Calculated properties

| Compound | Space group | Theory | Volume [Å³ per atom] |
|---|---|---|---|
| Ag2ZnSiS2Se2 | Fmm2 | r²SCAN | 22.4 |